formula, space group, theory, remark, result
Ag3Ir5S9, C2/m, HSE06, -, theoretical band gap including spin-orbit coupling 0.63 eV; crystal density 8.18 g cm⁻³; E_compound − E_competing phases 80 meV/atom
(321) Y3Sb5O12 surface, I-43m, r2SCAN, may be polar, surface energy per unit area 0.9 J/m²
(114) Ba3Pt4As4 surface, Immm, r2SCAN, -, WF 3.5 eV
Li4Ag2PoTe2, P-3m1, r2SCAN+D4, -, crystal density 5.36 g cm⁻³
(331) NbRhGe surface, F-43m, r2SCAN+rVV10, may be polar, surface energy per unit area 2.5 J/m²
LiMgTi2VC2O3, R3m, r2SCAN, -, crystal density 4.40 g cm⁻³; E_compound − E_competing phases 48 meV/atom; energy of cohesion 6.14 eV/atom; N(E_F) 0.15 per eV per atom
CuGe2AsTe, P21/c, r2SCAN+rVV10, -, crystal density 5.71 g cm⁻³; E_compound − E_competing phases 52 meV/atom; energy of cohesion 3.58 eV/atom; N(E_F) 0.13 per eV per atom
(201) trirutile magnesium antimonate surface, -, r2SCAN, -, surface energy per unit area 1.6 J/m²
InGa2AlSb4, I-42m, HSE06, -, theoretical VBM–CBM gap 0.9 eV
TiTa4Ge3, I4/mcm, r2SCAN, -, crystal density 12.62 g cm⁻³; E_compound − E_competing phases -37 meV/atom; energy of cohesion 6.54 eV/atom; N(E_F) 0.19 per eV per atom
(112) Ca2MgPd2 surface, Immm, r2SCAN, -, surface energy per unit area 0.8 J/m²
(30-34) Zr6SiB11 surface, P-62m, r2SCAN, -, WF 3.9 eV